Simulation summary

| Compound | Symmetry | System | Theory | Remark | Result | measured |
|---|---|---|---|---|---|---|
| Ba1 Ge1 In1 Ni2 | I4mm, No. 107 | - | DFT-PBE | - | electronic DOS in a window of about ±0.2 eV centered on the Fermi energy 0.569 states/eV per atom | - |
| L21 MnRh2Ge | - | - | DFT-PBEsol | - | electronic DOS in a window of about ±0.2 eV centered on the Fermi energy 0.519 states/eV per atom; Fermi velocity averaged over the Fermi surface 3.781 10⁵ m/s; spin polarization near E_F 13.40 %; largest local magnetic moment (spin contribution) 3.619 Bohr magnetons | - |
| TiCo intermetallic | Pm-3m, No. 221 | - | DFT (LDA) | - | electronic DOS in a window of about ±0.2 eV centered on the Fermi energy 1.332 states/eV per atom; Fermi velocity averaged over the Fermi surface 3.236 10⁵ m/s; largest local magnetic moment (spin contribution) 0.000 Bohr magnetons | - |
| tin lead silicide (Sn2PbSi) | R3m, No. 160 | -2% uniaxial strain along [0001] | r²SCAN+D3(BJ) | - | electronic DOS in a window of about ±0.2 eV centered on the Fermi energy 0.086 states/eV per atom | - |
| Ti2Fe4SnC | P4/mmm | at 4 GPa | DFT-PBEsol | doubtful | electronic DOS in a window of about ±0.2 eV centered on the Fermi energy 0.291 states/eV per atom | - |
| Na2InAl intermetallic | F-43m, No. 216 | - | PBEsol+D3(BJ) | - | electronic DOS in a window of about ±0.2 eV centered on the Fermi energy 0.162 states/eV per atom; Fermi velocity averaged over the Fermi surface 6.207 10⁵ m/s | - |
| Pd | Fm-3m, No. 225 | - | DFT-r2SCAN | - | electronic DOS in a window of about ±0.2 eV centered on the Fermi energy 2.077 states/eV per atom; Fermi velocity averaged over the Fermi surface 2.878 10⁵ m/s; isotropic shear modulus μ (Hill approximation) 42.58 GPa; polycrystalline Young's modulus (Hill) 118.7 GPa; single-crystal elastic constant C11 216.8 GPa; single-crystal elastic constant C12 170.0 GPa | shear modulus = 43 GPa (polycrystal), Young's modulus = 123 GPa (fcc), C11 = 224 GPa (single crystal, 298 K), C12 = 173 GPa (fcc) |
| HfNbN2 | P4/mmm | - | WC | - | electronic DOS in a window of about ±0.2 eV centered on the Fermi energy 0.435 states/eV per atom; Fermi velocity averaged over the Fermi surface 8.322 10⁵ m/s | - |
| CoCu | R-3m | - | WC | - | electronic DOS in a window of about ±0.2 eV centered on the Fermi energy 0.955 states/eV per atom; Fermi velocity averaged over the Fermi surface 3.557 10⁵ m/s; spin polarization near E_F -66.08 %; largest local magnetic moment (spin contribution) 1.669 Bohr magnetons | - |
| palladium germanide (Pd2Ge) | P63/mmc, No. 194 | at 6 GPa | DFT (LDA) | - | electronic DOS in a window of about ±0.2 eV centered on the Fermi energy 0.500 states/eV per atom | - |
| PbSi2C2Sn | Imm2 | - | r²SCAN+rVV10 | - | electronic DOS in a window of about ±0.2 eV centered on the Fermi energy 0.265 states/eV per atom | - |
| A15 V3Si | Pm-3n, No. 223 | on the lattice of V3Ge | DFT-PBEsol | doubtful: the average over energy may be far from the value at the Fermi level itself, and can even change the other way | electronic DOS in a window of about ±0.2 eV centered on the Fermi energy 1.552 states/eV per atom | - |
| Ga1 In1 P1 Sb1 | R3m, No. 160 | - | DFT (LDA) | - | electronic DOS in a window of about ±0.2 eV centered on the Fermi energy 0.136 states/eV per atom | - |
| Pt | Fm-3m | - | DFT-PBEsol | - | electronic DOS in a window of about ±0.2 eV centered on the Fermi energy 1.867 states/eV per atom; Fermi velocity averaged over the Fermi surface 4.155 10⁵ m/s | - |
| C4 Mo1 Si3 | P3m1, No. 156 | +4.5% shear strain between [11-20] and [1-100] | DFT-PBEsol | - | electronic DOS in a window of about ±0.2 eV centered on the Fermi energy 0.282 states/eV per atom; elastic strain energy 8.045 meV atom⁻¹; shear stress τ 5.717 GPa | - |
| Pb4C3Ge | P-4m2 | +3% biaxial strain in the (001) plane | DFT-PBEsol | - | electronic DOS in a window of about ±0.2 eV centered on the Fermi energy 0.212 states/eV per atom; average of the two in-plane principal stresses (tension taken as positive) 2.690 GPa | - |
| Al2 Cu1 Ge1 Te5 | P3m1, No. 156 | - | SCAN | doubtful | electronic DOS in a window of about ±0.2 eV centered on the Fermi energy 0.408 states/eV per atom | - |
| niobium chromium nitride (NbCrN2) | P4/mmm, No. 123 | -3% uniaxial strain along [100] | DFT (LDA) | - | electronic DOS in a window of about ±0.2 eV centered on the Fermi energy 0.456 states/eV per atom; Fermi velocity averaged over the Fermi surface 5.843 10⁵ m/s; spin polarization near E_F 0.94 %; largest local magnetic moment (spin contribution) 1.951 Bohr magnetons | - |
| Zr2CO | R-3m | - | DFT-PBEsol | - | electronic DOS in a window of about ±0.2 eV centered on the Fermi energy 0.298 states/eV per atom; Fermi velocity averaged over the Fermi surface 6.849 10⁵ m/s | - |
| Al1 C2 Si1 Ti4 | Pm, No. 6 | at 20 GPa | DFT-PBEsol | - | electronic DOS in a window of about ±0.2 eV centered on the Fermi energy 0.388 states/eV per atom | - |
| B2 MgAg | Pm-3m, No. 221 | - | DFT-PBE | - | electronic DOS in a window of about ±0.2 eV centered on the Fermi energy 0.294 states/eV per atom; Fermi velocity averaged over the Fermi surface 12.80 10⁵ m/s; free-carrier plasma energy averaged over all directions 8.398 eV; direction-averaged resistivity scaling figure of merit (ρ_0λ) 9.325 10⁻¹⁶ Ω m² | - |
| CsLaTi2S6 | P-6m2 | - | DFT-r2SCAN | - | electronic DOS in a window of about ±0.2 eV centered on the Fermi energy 0.206 states/eV per atom | - |
| tantalum niobium vanadium nitride (Ta2Nb2VN5) | C2/m, No. 12 | at 9 GPa | optB88-vdW | - | electronic DOS in a window of about ±0.2 eV centered on the Fermi energy 0.455 states/eV per atom | - |
| hafnium niobium nitride (Hf2NbN3) | I4/mmm, No. 139 | - | WC | - | electronic DOS in a window of about ±0.2 eV centered on the Fermi energy 0.320 states/eV per atom | - |
| vanadium molybdenum nitride (VMoN2) | P3m1, No. 156 | - | revPBE | - | electronic DOS in a window of about ±0.2 eV centered on the Fermi energy 0.409 states/eV per atom | - |
| hafnium niobium selenide (HfNbSe4) | - | free-standing 2D crystal, +1% uniaxial strain in its plane, at right angles to a shortest lattice vector | WC | - | electronic DOS in a window of about ±0.2 eV centered on the Fermi energy 0.438 states/eV per atom; elastic strain energy 0.924 meV atom⁻¹; in-plane uniaxial stress (+ tensile, − compressive) 0.747 N/m | - |
| lanthanum iron aluminum oxide (La2FeAlO6) | P4/mmm, No. 123 | - | DFT-PBE | - | electronic DOS in a window of about ±0.2 eV centered on the Fermi energy 0.248 states/eV per atom; spin polarization near E_F -58.43 %; largest local magnetic moment (spin contribution) 2.286 Bohr magnetons | - |
| Te | Pm-3m, No. 221 | - | vdW-DF-cx | - | electronic DOS in a window of about ±0.2 eV centered on the Fermi energy 0.563 states/eV per atom; Fermi velocity averaged over the Fermi surface 15.84 10⁵ m/s | - |
| ZnSiN2 | P-6m2 | - | r²SCAN+D3(BJ) | - | electronic DOS in a window of about ±0.2 eV centered on the Fermi energy 0.253 states/eV per atom; Fermi velocity averaged over the Fermi surface 5.163 10⁵ m/s | - |
| hafnium molybdenum nitride (HfMoN2) | P-6m2, No. 187 | - | DFT-r2SCAN | - | electronic DOS in a window of about ±0.2 eV centered on the Fermi energy 0.565 states/eV per atom; Fermi velocity averaged over the Fermi surface 2.806 10⁵ m/s | - |
| copper osmium calcium oxide (CuOsCa2O6) | Fm-3m, No. 225 | - | rVV10 | - | electronic DOS in a window of about ±0.2 eV centered on the Fermi energy 0.570 states/eV per atom; spin polarization near E_F 36.41 %; largest local magnetic moment (spin contribution) 0.775 Bohr magnetons | - |
| Cu2ZnSnSTe3 | P1 | - | DFT-PBEsol | doubtful | electronic DOS in a window of about ±0.2 eV centered on the Fermi energy 0.046 states/eV per atom | - |